otherwise H-terminated Si(110), band of the Si-H stretch of SiH bonded to Ge and two Si (one mode per cell) beside the reacting site before the step AsH3(g) → AsH2* + H* (at two bonded surface atoms (bare Ge and bare Ge)), 1.3 nm² surface cell by rev-vdW-DF2 (remark: not checked against measurements) → IR intensity per cell from the dynamic dipole normal to the surface 5.8 km/mol